DFT results

- reaction SiFCl₂Br(g) + e⁻ → SiFCl₂(g) + Br⁻(g): ωB97M-V//ωB97X-D3(BJ) (remark: not checked against measurements) thermochemical threshold energy at 0 K 0.80 eV
- IrOI⁺ + I + 2e⁻ channel in electron ionization of gaseous IrOI₂: ωB97M-V//ωB97X-D3(BJ) (remark: not checked against measurements; includes a large, rough spin-orbit shift; a ground state's spin is unsure; spin-contaminated) thermochemical threshold energy at 0 K 11.48 eV
- dissociative electron ionisation of isolated MoBr₂(CO)₂ (products: MoBr₂(CO), CO⁺, 2 e⁻): r2SCAN-D4//ωB97X-D3(BJ) (remark: not checked against measurements) thermochemical threshold energy at 0 K 15.98 eV
- the gas-phase dissociative electron attachment e⁻ + RhCl(PF3)2 → RhCl(PF3) + PF3⁻: ωB97M-V//ωB97X-D3(BJ) (remark: not checked against measurements; a ground state's spin is unsure) thermochemical threshold energy at 0 K 2.20 eV
- gas-phase dissociative ionization e⁻ + Si(NsBu2) → Si⁺ + NsBu2 + 2 e⁻: B2GP-PLYP-D3(BJ)//ωB97X-D3(BJ) (remark: not checked against measurements) thermochemical threshold energy at 0 K 11.81 eV
- gas-phase dissociative electron attachment e⁻ + MoCl2(NCMe) → MoCl(NCMe)⁻ + Cl, NCMe: acetonitrile: PBE0-D3(BJ)//ωB97X-D3(BJ) (remark: not checked against measurements) thermochemical threshold energy at 0 K 3.39 eV
- ion-pair production in the gas phase (e + FeH(CO)₂ → Fe(CO)₂⁺ + H⁻ + e): B2GP-PLYP-D3(BJ)//ωB97X-D3(BJ) (remark: not checked against measurements; a ground state's spin is unsure; spin-contaminated) thermochemical threshold energy at 0 K 7.92 eV
- the gas-phase dissociative electron attachment e⁻ + GaHMeCl → GaMeCl⁻ + H: ωB97M-V//ωB97X-D3(BJ) (remark: not checked against measurements) thermochemical threshold energy at 0 K 1.40 eV